Calculated properties

We ran AMSET without the carriers' screening of phonons (r2SCAN's bands fitted to HSE06's, with spin-orbit coupling) on orthorhombic SrCaSn (Pnma, No. 62) (temperature: 300, bands: hse06, carriers: electrons, doping: 19) and found that its μe (AMSET, 300 K) is 158 cm² V⁻¹ s⁻¹, its electron mobility μe at 300 K along the second-highest-mobility axis (AMSET) is 62 cm² V⁻¹ s⁻¹, its relative contribution of polar optical phonons to electron scattering in the pure crystal at 300 K is 98 %, its inverse electron lifetime due to polar phonons in the impurity-free crystal at 300 K is 44.1 per ps, its AMSET-calculated mobility at 300 K for an electron concentration of 10¹⁹ cm⁻³ is 128 cm² V⁻¹ s⁻¹ and its n-type electrical conductivity from AMSET at a carrier density of 10¹⁹ cm⁻³ and T = 300 K is 205 S/cm.

We ran r2SCAN+U on rhombohedral K3Mn2O8 (R-3m, No. 166) and found that its bulk modulus is 33 GPa.

When a (110)-oriented tetragonal Ti4MoTe4 surface (I4/m, No. 87) is calculated with r2SCAN+rVV10, the work function φ is 3.81 eV.

When foordite (SnNb2O6) (element: O) is calculated with r2SCAN, initial state alone, the average oxygen 1s XPS binding energy (initial-state estimate) is 528.06 eV and the site-to-site spread (max − min) of O 1s binding energies in the initial-state approximation is 0.10 eV.

When a (001)-oriented tetragonal AgHg2AlTe4 surface (I-42m, No. 121) is calculated with r²SCAN, the surface energy per unit area is 0.13 J m⁻².

When a (21-31)-oriented hexagonal Sr2Rh12As7 surface (P-6, No. 174) is calculated with r²SCAN, the surface energy per unit area is 1.31 J m⁻².

We ran r²SCAN on monoclinic CdZn2Te3 (Cc, No. 9) and found that its clamped-ion dielectric permittivity ε(∞) is 7.79, its min ω_opt(Γ) is 37 cm-1, its frequency of the highest optical mode at the Γ point (LO–TO splitting included) is 195 cm-1 and its average polar-mode frequency ⟨ω⟩ is 160 cm-1.

When orthorhombic CuRuO4 (Pnc2, No. 30) (no spin) is calculated with r²SCAN, the ρ_calc is 6.29 g/cm^3, the cohesive energy is 4.42 eV/atom and the electronic DOS g(EF) is 0.374 per eV per atom.